Simulation summary

Crystal & Case & Theory & Remark & Result \\
\hline
initially clean Mo(100) with 7.6 S atoms added per nm² & recoil ejection of Mo from the surface, outward normal kick, Mo site with 9 Mo-Mo and 4 Mo-S bonds to the surface, 1.25 Å down from the uppermost atom, 0.79 nm² surface cell at 0 K & r²SCAN & this method missed its lab check on differences between elements' cohesive energies & unrelaxed removal energy of neutral Mo (all atoms fixed) 6.79 eV \\
bare a-HfO$_2$ modified by 2:1 F-for-O replacement (7.5/nm²) & recoil ejection of HfF5 from the surface, outward-normal kick to the whole HfF$_5$ group incl. shared ligands, 2 Hf-F and 4 F-Hf bonds to the surface, Hf 1.82 Å below the highest atom, 1.19 nm² cell, 0 K & RPBE on r2SCAN geometries & not checked against measurements; a learned potential made the glass & E$_{removal}$ (neutral HfF$_5$ to infinite separation, unrelaxed) 11.25 eV \\
bare Si(111), with adatoms and rest atoms (2×2) & recoil ejection of Si from the surface, out-of-plane outward kick to the highest-lying Si, surface bonds 4 Si-Si, 1.54 nm² cell, T 0 K & r2SCAN+rVV10 on r2SCAN geometries & the same calculation in r2SCAN missed its lab check on differences between elements' cohesive energies & unrelaxed removal energy of neutral Si (all atoms fixed) 6.14 eV \\
α-cristobalite SiO$_2$(101) with 4.9 OCH$_3$ per nm² & recoil ejection of O from the surface, T = 0 K, cell area A = 1.63 nm², outward recoil ⊥ surface, O bound to 2 substrate Si atoms, height −3.31 Å relative to the topmost atom & r²SCAN & not checked against measurements & unrelaxed removal energy of neutral O (all atoms fixed) 9.51 eV \\